{"formula": "TaGaO₄", "sg": "#12", "case": "(110) slab, 3.6 Å thick", "xc": "r2SCAN meta-GGA", "E_vac − E_CBM [eV]": 3.4}
{"formula": "Zn₂SrCs₂Se₄", "sg": "#12", "case": "(010) slab, 4.2 Å thick", "xc": "HSE06 hybrid DFT", "E_vac − E_CBM [eV]": 2.2}
{"formula": "Ga₂In₃P₃Sb₂", "sg": "#8", "case": "(010) slab, 4.2 Å thick", "xc": "HISS", "E_vac − E_CBM [eV]": 3.4}
{"formula": "Al₅P₂As₂Sb", "sg": "#160", "case": "(112̄0) slab, 8.0 Å thick", "xc": "HSE12", "E_vac − E_CBM [eV]": 4.0}
{"formula": "ordered GaP₀.₅Sb₀.₅", "sg": "#122", "case": "(110) slab, 16.3 Å thick", "xc": "HSE06 hybrid DFT", "E_vac − E_CBM [eV]": 3.9}
{"formula": "SiO₂", "case": "(101̄1) thin film, ≈14 Å thick, O → Se substitution at the outermost O sites", "xc": "HISS", "E_vac − E_CBM [eV]": 4.2}
{"formula": "CrCa₂N₃", "sg": "#2", "case": "(100) slab, 4.7 Å thick", "xc": "r2SCAN meta-GGA", "E_vac − E_CBM [eV]": 1.8}
{"formula": "ZnCd₃STe₃", "sg": "#160", "case": "(112̄0) slab, 4.4 Å thick", "xc": "DFT (PBEsol)", "E_vac − E_CBM [eV]": 3.4}